Computed values

- a regular Al-O bond near the interface of amorphous Al2O3 on amorphous InGaZnO4, 0.3 Å into the amorphous InGaZnO4 from interface 1, total charge 0, reaction: among the atoms of Al-O + HF, a step that breaks In-O, In-O, In-O, In-O, In-O, O-Al and O-H and forms In-F, In-O, In-O, In-O, In-O, O-Al and O-H: RPBE (remark: one path at one site in one model; may include a change elsewhere in the stack; not checked against measurements) reaction energy, ΔE 0.25 eV